Formula	System	Functional	Mean hafnium-oxygen bond length to the surface before the kick [angstrom]	pre-kick Hf-S surface-attachment bond length [angstrom]	pre-kick S-Hf surface-attachment bond length [angstrom]	Intragroup Hf-S bond length before the kick [angstrom]	sum of Bader charges over the group's atoms prior to recoil [e]	Bader effective charge of the struck hafnium atom before momentum transfer [e]
initially clean monoclinic HfO2(-111) with 3.1 S per nm² substituted for O	recoil ejection of HfS from the surface, Hf at z_top − 1.48 Å (z_top = highest atom), HfS kicked as one unit along the outward normal with its shared ligands, bonded to the surface via 4 Hf-O, 1 Hf-S and 1 S-Hf, A = 1.31 nm², T = 0 K	r2SCAN	2.09	2.64	2.44	2.45	1.39	2.46